monoclinic Ca2 Fe1 P2 Ru3 Si2 (C2, monoclinic) was studied in GGA-PBEsol, where its heat of formation equals -0.8 eV/atom. tetragonal Co1 Cr8 (I4/mmm, tetragonal) was studied in GGA-PBEsol, where its heat of formation equals 0.1 eV/atom. SnGe4S4Te (R3m) was studied in PET-OMAD-S (machine-learned potential), where its heat of formation equals -0.3 eV/atom. Within SOGGA, monoclinic In1 Pt2 Y1 (P21/m, monoclinic) (remark: doubtful: it includes the strain energy of another functional's geometry) is found to have a heat of formation of -0.9 eV/atom. Experiment gives Cd1 P2 Si1 (I-42d) a formation enthalpy of -108.8 kJ/mol. Within SevenNet-0 (machine-learned potential), tetragonal Cd1 P2 Si1 (I-42d, tetragonal) is found to have a heat of formation of -0.2 eV/atom. Within PET-MAD-S 1.6 (machine-learned potential), monoclinic Ag1 S2 Se2 Y5 (C2/m, monoclinic) is found to have a heat of formation of -1.8 eV/atom. orthorhombic ordered Sr2Mo0.5W0.5O4 (Cmmm, orthorhombic) was studied in TM, where its heat of formation equals -2.6 eV/atom. Within GGA-PBEsol, triclinic Cd1 Hg2 S6 Zn3 (P1, triclinic) is found to have a heat of formation of -0.6 eV/atom. Within DFT-LDA, tetragonal Rh1 Ru1 Si2 Sr1 (I-4m2, tetragonal) (remark: doubtful: it includes the strain energy of another functional's geometry) is found to have a heat of formation of -0.9 eV/atom. Within GGA-PBEsol, tetragonal Se4 Sn1 Y5 (I4/m, tetragonal) is found to have a heat of formation of -1.7 eV/atom. Within r2SCAN meta-GGA, orthorhombic Ag3 Au1 Cu2 Ga4 (Amm2, orthorhombic) is found to have a heat of formation of 0.0 eV/atom. Within HSE06 hybrid DFT, monoclinic ordered Ga0.4Al0.6Sb (Cm, monoclinic) is found to have a heat of formation of -0.3 eV/atom. Within OFR2, monoclinic Co2 Lu2 Mg3 Y2 (P2/m, monoclinic) (remark: doubtful: it includes the strain energy of another functional's geometry) is found to have a heat of formation of -0.1 eV/atom. rhombohedral Co1 Ge8 Ir7 (R3, rhombohedral) was studied in HSE06 hybrid DFT (remark: doubtful: it includes the strain energy of another functional's geometry), where its heat of formation equals -0.2 eV/atom. monoclinic ordered Mg0.25Zn0.75Se0.125S0.125Te0.75 (Cm, monoclinic) was studied in r2SCAN meta-GGA, where its heat of formation equals -0.8 eV/atom. tetragonal Hf1 Ni1 Ti1 Zr1 (I4/mmm, tetragonal) was studied in MS1 (remark: doubtful: it includes the strain energy of another functional's geometry), where its heat of formation equals -0.2 eV/atom.